Compound, System, Method, Remark, Result
Ru(EtCp)2 adsorbed on Ru(0001) precovered with 10.1 H per nm², slab area 1.59 × 10⁻¹⁴ cm² per cell, rev-vdW-DF2, the search may have missed a lower arrangement of the layer, shortest adsorbate-to-substrate C–Ru bond distance 2.37 Å; shortest adsorbate-to-substrate H–Ru bond distance 1.98 Å; longest intra-adsorbate C-C bond length 1.53 Å; longest Ru–C bond in the adsorbed species 2.23 Å; intra-adsorbate C–H bond length 1.15 Å
enol-Hacac(ads) on pristine RuAl(110), "intact molecule, surface coverage 1.00 nm^-2", vdW-DF2, -, shortest C(adsorbate)-Ru(surface) bond length 2.16 Å